r2SCAN predicts that MgBe2H6 in #15 has a density of 1.03 g/cm³, an energy above competing phases of 18 meV/atom and a cohesive energy of 2.72 eV/atom. r2SCAN gives La2NiCoO6 in #148 a density of 7.19 g/cm³, an energy above competing phases of -5 meV/atom and a cohesive energy of 5.96 eV/atom. r2SCAN gives Li9Ca2AlNF13 in #139 a density of 2.95 g/cm³, an energy above competing phases of 58 meV/atom and a cohesive energy of 4.71 eV/atom. r2SCAN predicts that Ti2RhCu2Ge2Si2 in #99 has a density of 6.74 g/cm³, an energy above competing phases of 114 meV/atom, a cohesive energy of 4.84 eV/atom and a states at Fermi level of 0.59 per eV per atom. r2SCAN predicts that Zn2MoSiN4 in #8 has a density of 6.22 g/cm³, an energy above competing phases of 86 meV/atom and a cohesive energy of 4.67 eV/atom. r2SCAN predicts that SrMnTiN3 in #12 has a density of 5.12 g/cm³ and a cohesive energy of 5.27 eV/atom. r2SCAN gives SrAl3Ge2 in #12 a density of 3.91 g/cm³, an energy above competing phases of 42 meV/atom, a cohesive energy of 3.75 eV/atom and a states at Fermi level of 0.14 per eV per atom. r2SCAN predicts that ordered FeGe0.2Si0.8 in #166 has a density of 7.38 g/cm³, an energy above competing phases of 106 meV/atom, a cohesive energy of 4.72 eV/atom and a states at Fermi level of 0.09 per eV per atom. r²SCAN+U+rVV10 predicts that Bi2FeO5 in #1 has a density of 8.60 g/cm³ and an energy above competing phases of 49 meV/atom. r2SCAN predicts that TaPt2B in #63 (without spin polarization) has a density of 18.12 g/cm³, a cohesive energy of 6.96 eV/atom and a states at Fermi level of 0.588 per eV per atom. r²SCAN+rVV10 gives marcasite-type CoSe2 a density of 6.99 g/cm³, a cohesive energy of 3.83 eV/atom and a states at Fermi level of 0.291 per eV per atom. As measured, it has a density of 7.23 g/cm³ (marcasite, from X-ray cell). r²SCAN+rVV10 gives Fr4SnTe4 in #215 a density of 5.50 g/cm³ and an energy above competing phases of 60 meV/atom. r²SCAN+rVV10 predicts that VS2F in #63 has a density of 3.09 g/cm³, a cohesive energy of 4.54 eV/atom and a states at Fermi level of 0.025 per eV per atom. r2SCAN predicts that Tl2NiF6 in #216 has a density of 6.64 g/cm³ and a cohesive energy of 3.61 eV/atom. r²SCAN+rVV10 gives Ta2Ni5Ir2Se in P4/nmm (no spin) a density of 13.28 g/cm³, a cohesive energy of 6.34 eV/atom and a states at Fermi level of 0.436 per eV per atom. r²SCAN+U predicts that Y3MnO6 in #14 has a density of 5.11 g/cm³ and an energy above competing phases of 90 meV/atom.